Simulation summary

With DFT-PBE, we obtain for a slab model of the (11-20) surface of Al4PAs2Sb (film thickness ~8 Å, plane indexed on the ordered lattice, N replacing the outermost Sb atoms) an IP of 5.18 eV.
With WC, we obtain for the (010) surface of GeSiO4 (Pc) (7.1 Å film) an IP of 7.86 eV.